DFT results

With transition-state theory on HSE06-D3(BJ)//r²SCAN+rVV10, we obtain for the reaction O-H* + RuO4 → O-RuO3(OH)* at a full inhibitor layer of CF3COOH (bound by CF3COOH + OH* → C2O2F3* + H2O; 3.4 per nm²), less one molecule per cell, on amorphous SiO$_2$ with 4.1 OH per 100 Å² of surface (1.45 nm² supercell, gas pressure 10 Pa) (remark: not checked against measurements; one patch of a glass that a learned potential made; the slab has a lower form; with estimated vibrations) an Arrhenius activation energy at 250 °C, relative to the adsorbed state of 1.29 eV, a log10 of the forward rate constant from the adsorbed state (s⁻¹) at 250 °C of -1.3, a log10(k$_{rev}$/s⁻¹) at 250 °C of 11.5 and a log10 of the site-normalised forward rate (s⁻¹) at 250 °C, reverse step neglected of -8.6.

With transition-state theory on optB88-vdW//r²SCAN+rVV10, we obtain for the reaction Mo(CO)6 → Mo(CO)5* + CO at a full inhibitor layer of 2,2,6,6-tetramethyl-3,5-heptanedione (enol) (bound by Hthd + NH2* → C11H19O2* + NH3; 1.7 per nm²), less one molecule per cell, on amorphous Si3N4 with 4.3 NH2 and 4.3 NH per nm² (1.16 nm² cell, gas at 10 Pa) (remark: not checked against measurements; its edge-sharing tetrahedra may be unusually reactive; one patch of a glass that a learned potential made; the reference layer relaxed to a lower form; the slab has a lower form; with estimated vibrations) an Arrhenius activation energy at 250 °C, relative to the adsorbed state of 1.19 eV, a log10 of the forward rate constant from the adsorbed state (s⁻¹) at 250 °C of 0.7, a log10(k$_{rev}$/s⁻¹) at 250 °C of 9.0 and a log10 of the fraction of impinging molecules that react at 250 °C of -8.7.

With transition-state theory on r²SCAN+rVV10, we obtain for the reaction [C6H5N]H* + Hf(NEtMe)4 → [C6H5N]Hf(NEtMe)3* + HNEtMe (Hf(NEtMe)4 = tetrakis(ethylmethylamido)hafnium) at a full inhibitor layer of aniline (bound by aniline → C6H6N* + ½ H2; 1.9 per nm²) on clean (0001) facet of Ru (1.57 nm² supercell, gas pressure 10 Pa) (remark: not checked against measurements; with estimated vibrations) an Arrhenius activation energy at 250 °C, relative to the adsorbed state of 0.37 eV, a log10 of the forward prefactor in s⁻¹ at 250 °C, with the adsorbed state as the initial state of 9.7, a log10 of the forward rate constant from the adsorbed state (s⁻¹) at 250 °C of 6.2, a log10(k$_{rev}$/s⁻¹) at 250 °C of 3.8, an E$_A$ (Arrhenius) for volatile product desorption at 250 °C of 0.74 eV and a log10 A (s⁻¹) for desorption of the gaseous product at 250 °C of 16.1.

Calculations on the reaction MoCl5 → MoCl4* + Cl* at a full inhibitor layer of benzaldehyde (bound by benzaldehyde → C7H5O* + ½ H2; 2.0 per nm²), less one molecule per cell, on clean (110) facet of W (1.48 nm² supercell, gas pressure 10 Pa) with transition-state theory on optB88-vdW//r²SCAN+rVV10 (remark: not checked against measurements; with estimated vibrations) yield an Arrhenius activation energy at 400 °C, relative to the adsorbed state of 0.41 eV, a log10 of the forward rate constant from the adsorbed state (s⁻¹) at 400 °C of 10.1, a log10(k$_{rev}$/s⁻¹) at 400 °C of 9.4 and a log10 of the site-normalised forward rate (s⁻¹) at 400 °C, reverse step neglected of 4.1.

With transition-state theory on r²SCAN+rVV10, we obtain for the reaction O-H* + HfCp(NMe2)3 → O-Hf(C5H5)(NMe2)2* + HNMe2 (HfCp(NMe2)3 = (cyclopentadienyl)tris(dimethylamido)hafnium) at a full inhibitor layer of CF3COOH (bound by CF3COOH + OH* → C2O2F3* + H2O; 4.2 per nm²) on amorphous HfO$_2$ with 6.7 OH per 100 Å² of surface (1.19 nm² supercell, gas pressure 10 Pa) (remark: not checked against measurements; an unconfirmed saddle; one patch of a glass that a learned potential made; with estimated vibrations) an Arrhenius activation energy at 250 °C, relative to the adsorbed state of 1.70 eV, a log10 of the forward prefactor in s⁻¹ at 250 °C, with the adsorbed state as the initial state of 10.6, a log10 of the forward rate constant from the adsorbed state (s⁻¹) at 250 °C of -5.8 and a log10 of the fraction of impinging molecules that react at 250 °C of -18.7.

With transition-state theory on rev-vdW-DF2//r²SCAN+rVV10, we obtain for the reaction MoCl5 → MoCl4* + Cl* at a full inhibitor layer of methanethiol (bound by MeSH → CH3S* + ½ H2; 6.2 per nm²), less one molecule per cell, on bare TiN(100) slab (1.78 nm² supercell, gas pressure 10 Pa) (remark: not checked against measurements; from a constrained structure, not a true saddle; its electronic state is in doubt; the adsorbed precursor is ionized, so this holds only at about one per cell; the rate leaves out the wait in a deeper state, so may be far too fast; the top may be a constrained point on the way into the layer; with estimated vibrations) an Arrhenius activation energy at 400 °C, relative to the adsorbed state of 0.21 eV, a log10 of the forward rate constant from the adsorbed state (s⁻¹) at 400 °C of 10.6 and a log10 of the site-normalised forward rate (s⁻¹) at 400 °C, reverse step neglected of 4.1.